| crystal | symmetry | method | result |
|---|---|---|---|
| C17H10F6N2NiOS2 | P-1 | r2SCAN+rVV10 | mean Bader basin volume (N) 14.6 Å³; mean Bader basin volume (H) 5.7 Å³; mean Bader basin volume (Ni) 14.0 Å³; mean Bader basin volume (C) 9.4 Å³; mean Bader basin volume (O) 16.9 Å³; mean Bader basin volume (S) 26.4 Å³ |
| NbVGa$_2$ | #123 | r²SCAN | mean Bader basin volume (Nb) 16.1 Å³; mean Bader basin volume (V) 11.9 Å³; mean Bader basin volume (Ga) 16.5 Å³ |
| GaSnMoO$_6$ | #102 | r2SCAN+U | mean Bader basin volume (Ga) 7.1 Å³; mean Bader basin volume (Sn) 9.8 Å³; mean Bader basin volume (Mo) 9.4 Å³; mean Bader basin volume (O) 12.2 Å³ |
| Mg$_6$CrVO$_8$ | #123 | r2SCAN+U | mean Bader basin volume (Mg) 4.5 Å³; mean Bader basin volume (Cr) 9.1 Å³; mean Bader basin volume (V) 9.3 Å³; mean Bader basin volume (O) 13.5 Å³ |
| Y$_5$As$_4$S | #87 | r²SCAN | mean Bader basin volume (Y) 15.5 Å³; mean Bader basin volume (As) 33.3 Å³; mean Bader basin volume (S) 29.2 Å³ |
| Sr$_2$GaSi | #11 | r²SCAN | mean Bader basin volume (Sr) 22.3 Å³; mean Bader basin volume (Ga) 35.2 Å³; mean Bader basin volume (Si) 37.9 Å³ |
| Pd2TaIn | P4/mmm | r²SCAN | mean Bader basin volume (Pd) 17.9 Å³; mean Bader basin volume (Ta) 14.8 Å³; mean Bader basin volume (In) 16.3 Å³ |
| TiNbPt14 | P4/mmm | r²SCAN | mean Bader basin volume (Ti) 8.6 Å³; mean Bader basin volume (Nb) 11.1 Å³; mean Bader basin volume (Pt) 16.1 Å³ |
| Rb$_4$Zn$_7$As$_7$ | #63 | r2SCAN+rVV10 | mean Bader basin volume (Rb) 28.0 Å³; mean Bader basin volume (Zn) 14.9 Å³; mean Bader basin volume (As) 31.9 Å³ |
| SrAu$_2$GeSe$_4$ | #23 | r2SCAN+rVV10 | mean Bader basin volume (Sr) 21.2 Å³; mean Bader basin volume (Au) 27.1 Å³; mean Bader basin volume (Ge) 15.3 Å³; mean Bader basin volume (Se) 30.2 Å³ |
| Ni$_2$Pd$_6$Zn | #69 | r²SCAN | mean Bader basin volume (Ni) 10.8 Å³; mean Bader basin volume (Pd) 15.4 Å³; mean Bader basin volume (Zn) 10.4 Å³ |
| Ti$_8$CO$_4$ | #115 | r²SCAN | mean Bader basin volume (Ti) 12.1 Å³; mean Bader basin volume (C) 13.2 Å³; mean Bader basin volume (O) 10.0 Å³ |
| C16H14O4 | Cc | r2SCAN+rVV10 | mean Bader basin volume (C) 9.7 Å³; mean Bader basin volume (H) 6.1 Å³; mean Bader basin volume (O) 15.9 Å³ |
| RbPmMgBr$_6$ | #163 | r2SCAN+rVV10 | mean Bader basin volume (Rb) 29.6 Å³; mean Bader basin volume (Pm) 18.9 Å³; mean Bader basin volume (Mg) 6.0 Å³; mean Bader basin volume (Br) 43.1 Å³ |
| LuScS$_2$Br$_2$ | #25 | r2SCAN+rVV10 | mean Bader basin volume (Lu) 13.6 Å³; mean Bader basin volume (Sc) 10.3 Å³; mean Bader basin volume (S) 29.6 Å³; mean Bader basin volume (Br) 37.8 Å³ |
| Nb$_3$Al$_3$C | #227 | r²SCAN | mean Bader basin volume (Nb) 15.4 Å³; mean Bader basin volume (Al) 15.0 Å³; mean Bader basin volume (C) 11.5 Å³ |
| CaY$_2$Se$_4$ | #62 | r2SCAN+rVV10 | mean Bader basin volume (Ca) 14.2 Å³; mean Bader basin volume (Y) 15.1 Å³; mean Bader basin volume (Se) 35.4 Å³ |
| FrPaTe3 | Pm-3m | r2SCAN+rVV10 | mean Bader basin volume (Fr) 44.4 Å³; mean Bader basin volume (Pa) 21.9 Å³; mean Bader basin volume (Te) 47.2 Å³ |
| Ca$_4$SnSb | #123 | r²SCAN | mean Bader basin volume (Ca) 17.8 Å³; mean Bader basin volume (Sn) 71.0 Å³; mean Bader basin volume (Sb) 65.5 Å³ |
| Nb$_2$Ni$_2$Al | #65 | r²SCAN | mean Bader basin volume (Nb) 15.1 Å³; mean Bader basin volume (Ni) 14.4 Å³; mean Bader basin volume (Al) 12.1 Å³ |
| Sc$_2$ZrNiCu$_2$In$_3$ | #38 | r²SCAN | mean Bader basin volume (Sc) 11.9 Å³; mean Bader basin volume (Zr) 15.8 Å³; mean Bader basin volume (Ni) 16.3 Å³; mean Bader basin volume (Cu) 20.4 Å³; mean Bader basin volume (In) 22.2 Å³ |
| SrPt$_2$SnSi | #129 | r²SCAN | mean Bader basin volume (Sr) 17.5 Å³; mean Bader basin volume (Pt) 25.6 Å³; mean Bader basin volume (Sn) 21.1 Å³; mean Bader basin volume (Si) 12.6 Å³ |
| TlCoFe2Br8 | P1 | r2SCAN+U+rVV10 | mean Bader basin volume (Tl) 33.9 Å³; mean Bader basin volume (Co) 11.7 Å³; mean Bader basin volume (Fe) 13.5 Å³; mean Bader basin volume (Br) 35.4 Å³ |
| Zr$_5$Te$_4$ | #87 | r²SCAN | mean Bader basin volume (Zr) 17.9 Å³; mean Bader basin volume (Te) 34.9 Å³ |
| Mg$_4$NiRh$_3$ | #166 | r²SCAN | mean Bader basin volume (Mg) 5.2 Å³; mean Bader basin volume (Ni) 19.6 Å³; mean Bader basin volume (Rh) 25.2 Å³ |
| Lu$_3$TaO$_7$ | #62 | r²SCAN | mean Bader basin volume (Lu) 12.1 Å³; mean Bader basin volume (Ta) 8.7 Å³; mean Bader basin volume (O) 13.5 Å³ |
| FeCoIr2 | I-4m2 | r²SCAN | mean Bader basin volume (Fe) 9.4 Å³; mean Bader basin volume (Co) 10.0 Å³; mean Bader basin volume (Ir) 16.1 Å³ |
| PbGaPuO$_5$ | #15 | r2SCAN+U | mean Bader basin volume (Pb) 22.3 Å³; mean Bader basin volume (Ga) 9.2 Å³; mean Bader basin volume (Pu) 14.6 Å³; mean Bader basin volume (O) 15.3 Å³ |
| Ca$_3$CoC$_4$ | #12 | r²SCAN | mean Bader basin volume (Ca) 13.4 Å³; mean Bader basin volume (Co) 18.4 Å³; mean Bader basin volume (C) 16.0 Å³ |
| Sr4N2ICl | R-3m | r2SCAN+rVV10 | mean Bader basin volume (Sr) 19.1 Å³; mean Bader basin volume (N) 23.1 Å³; mean Bader basin volume (I) 42.5 Å³; mean Bader basin volume (Cl) 31.7 Å³ |
| ScRuRhSb | #216 | r²SCAN | mean Bader basin volume (Sc) 9.8 Å³; mean Bader basin volume (Ru) 18.7 Å³; mean Bader basin volume (Rh) 18.4 Å³; mean Bader basin volume (Sb) 18.6 Å³ |
| CaPd$_5$Au$_2$ | #139 | r²SCAN | mean Bader basin volume (Ca) 10.9 Å³; mean Bader basin volume (Pd) 16.6 Å³; mean Bader basin volume (Au) 19.0 Å³ |